At the r2SCAN+rVV10 shifted to the HSE06 gap level, Sb<sub>2</sub>TeSe<sub>2</sub> (Pnma, orthorhombic) shows a refractive index n<sub>a</sub> at 589 nm of 4.47, a refractive index for 589 nm light polarised parallel to the b-axis of 2.93 and a refractive index along the c axis at 589 nm of 4.51.

At the r2SCAN+rVV10 shifted to the HSE06 gap level, LaMg<sub>3</sub>Bi<sub>3</sub> (P6<sub>3</sub>/m, hexagonal) shows a n<sub>o</sub>(589 nm) of 4.52 and a refractive index along the c axis at 589 nm of 4.32.

According to r2SCAN+rVV10 shifted to the HSE06 gap, C<sub>18</sub>H<sub>24</sub>O<sub>2</sub> (P-1, triclinic) has a refractive index at 589 nm in a direction 60° from the a axis of 1.57, a principal index of refraction at λ = 589 nm with vibration direction 26° from c of 1.91 and a principal refractive index at 589 nm (26° from b) of 1.97.

At the r2SCAN+rVV10 shifted to the HSE06 gap level, Cs3Rb2H5 (C2/m) shows a refractive index for 589 nm light polarised parallel to the b-axis of 1.74, a principal index of refraction at λ = 589 nm with vibration direction 61° from c of 1.75 and a refractive index at 589 nm in a direction 25° from the a axis of 1.77.